Ga-Zn-O in the amorphous phase (Ga:Zn at. ratio 1:1), O atom (neighbours Ga at 1.87 Å (which has 4 O), Zn at 1.90 Å (3 O), Zn at 1.97 Å (4 O), Zn at 2.15 Å (4 O); 2.75 Å from the defect) at an O vacancy (charge +2; the missing O was bonded to 4 Zn; nearest metals Zn at 2.3 Å, Zn at 2.5 Å, Zn at 2.7 Å, Zn at 2.7 Å and Ga at 3.3 Å), 1 eV broadening, energy scale calibrated to ZnO's measured peak by r²SCAN with half a core hole (remark: such values missed their lab check; a learned potential made the glass) => location of the 5th of 5 maxima in the O K-edge absorption cross-section 543.9 eV